crystal	system	method	remark	minimum Ru-Ru interatomic distance in the cluster [angstrom]	nearest-neighbour distance to surface O [angstrom]	qB(cluster) [e]	net Hirshfeld spin moment of the cluster [Bohr magnetons]	energy to detach the cluster from the support with its shape held frozen (positive if bound) [eV]
cluster of 6 Ru atoms on α-cristobalite SiO2(101) with 4.9 surface Cl per nm²	lowest in energy among the heaped or upright isomers	r2SCAN+rVV10	may include a change of the surface itself; the program warned about an electronic state	2.36	2.16	0.51	7.8	2.53